DFT results

compound; space group; theory; cell length a [Å]; mass per unit volume [g/cm3]; average nearest-neighbor distance [Å]; minimum distance from Ge to its nearest neighbors [Å]; distance from Ge to its farthest first-shell neighbor [Å]
TiRuFeGe; F-43m, no. 216; HSE06 hybrid DFT; 5.891; 9.013; 2.551; 2.551; 2.551